DFT results

Compound	Symmetry	Case	Functional	Remark	Smallest-magnitude principal value of the ⁶⁹Ga hyperfine tensor [MHz]	Middle principal value of A(⁶⁹Ga) by magnitude [MHz]	⁶⁹Ga principal hyperfine coupling constant (largest in magnitude) [MHz]
wurtzite GaN	P63mc	Li on Ga's site next to O on N's site, charge +1, spin 1, about C1 symmetry, nucleus: Ga with 4 N at 1.93 to 1.95 Å, 1.95 Å from the atom with the most spin, the 2nd highest in isotropic coupling's size of 3 such	HSE06	the isotropic part lacks core polarization	-49.7	-51.5	-52.7